r2SCAN+U run on CoGeTeO6 in P-31c, at 600 K finished: median mean free path of heat carriers = 21 nm, thermal-conductivity-weighted median phonon group velocity = 3.4 km s⁻¹, median phonon lifetime (heat-carrying modes) = 5.8 ps
r2SCAN meta-GGA run on chalcopyrite magnesium germanium diphosphide, at 600 kelvin finished: median mean free path of heat carriers = 79 nm, thermal-conductivity-weighted median phonon group velocity = 3.2 km s⁻¹, median phonon lifetime (heat-carrying modes) = 24 ps
r2SCAN meta-GGA run on BaCuP2O7 in P-1, at 300 K finished: median mean free path of heat carriers = 12 nm, thermal-conductivity-weighted median phonon group velocity = 2.3 km s⁻¹, median phonon lifetime (heat-carrying modes) = 4.9 ps
r2SCAN meta-GGA run on ScInIrO6 in P-31c, no. 163, at 600 kelvin finished: median mean free path of heat carriers = 27 nm, thermal-conductivity-weighted median phonon group velocity = 2.8 km s⁻¹, median phonon lifetime (heat-carrying modes) = 9.6 ps
r2SCAN meta-GGA run on Cu2HgSiS4 in Pmn21, no. 31, at 300 kelvin finished: median mean free path of heat carriers = 110 nm, thermal-conductivity-weighted median phonon group velocity = 2.0 km s⁻¹, median phonon lifetime (heat-carrying modes) = 46 ps
r2SCAN meta-GGA run on BaSr2In6O12 in P-6, at 600 K finished: median mean free path of heat carriers = 13 nm, thermal-conductivity-weighted median phonon group velocity = 2.8 km s⁻¹, median phonon lifetime (heat-carrying modes) = 3.9 ps
r2SCAN meta-GGA run on Sr3GdRhO6 in R-3c, no. 167, at 600 kelvin finished: median mean free path of heat carriers = 12 nm, thermal-conductivity-weighted median phonon group velocity = 2.9 km s⁻¹, median phonon lifetime (heat-carrying modes) = 3.6 ps
r2SCAN meta-GGA run on Ag2CdGeS4 in I-42m, no. 121, at 300 kelvin finished: median mean free path of heat carriers = 7.9 nm, thermal-conductivity-weighted median phonon group velocity = 1.4 km s⁻¹, median phonon lifetime (heat-carrying modes) = 5.1 ps